Simulation summary

With r2SCAN+rVV10, we obtain for the reaction H* + H* → H2(g) (recombinative desorption) at the two atoms of the upper terrace's last dimer (Si-H and Si-H) on H-covered Si(001)-2×1 with rebonded SB steps (4.73 nm² cell) (remark: a bare dimer is flat rather than buckled in some state) a d(H–H) at the TS (bond formed) of 0.92 Å, a TS bond length of the shorter of the two Si–H bonds that are cleaved of 1.72 Å, a R(Si-H) in the transition-state geometry, longer of the two bonds broken of 2.18 Å and a lower limit of the transition-state imaginary frequency of 683 cm⁻¹. Calculations on germanium substituting for nitrogen (Ge_N) in beta-silicon nitride [P6_3/m, no. 176] (minimum-energy configuration at every charge state) with HSE06 hybrid DFT (remark: not checked against measurements) yield a ΔEf (q = -1, EF = E_VBM) at a hydrostatic volume change ΔV/V0 = -1.5% of 292 meV, a ΔEf (q = -1, EF = E_VBM) at a hydrostatic volume change ΔV/V0 = +1.5% of -302 meV, a strain-induced shift in formation energy under -2% in-plane biaxial strain on (001), q = -1, EF = E_VBM of 475 meV, a strain-induced shift in formation energy under +2% in-plane biaxial strain on (001), q = -1, EF = E_VBM of -552 meV, a change in defect formation energy at -1% strain under uniaxial stress along [100] for charge state -1, most favorable orientation, Fermi level at the VBM of -119 meV and a change in defect formation energy at +1% strain under uniaxial stress along [100] for charge state -1, most favorable orientation, Fermi level at the VBM of -228 meV.